First-principles data

When SnGaPd (space group R3m, #160) is calculated with PET-OMat-S (machine-learned potential), the lowest optical phonon at the zone centre (negative if imaginary) is 64.68 cm⁻¹. We ran HSE06+D3 on TiZr2S3Se3 (space group R3, #146) (-0.5% strain applied along the [11-20] axis) and found that its lattice constant a is 6.295 Å, its lattice constant c is 18.35 Å, its density is 4.470 g/cm³, its mean distance to the nearest neighbour is 2.501 Å, its shortest distance from S to its first shell of neighbours is 2.445 Å and its longest distance from S to its first shell of neighbours is 2.535 Å.